Computed values

We ran RPBE on Te solute at the CSL-matched Cu(111)‖Ru(0001) interface (one solute atom per 0.72 nm², matched at 13:12 surface cells, rotated by 16.1°, Ru strained by -2.7% and -2.7%) (remark: not checked against measurements; an idealized interface, with no sites tried inside the Ru) and found that its segregation energy from a substitutional site in bulk Cu (negative if bound) (most stable site) is -0.52 eV.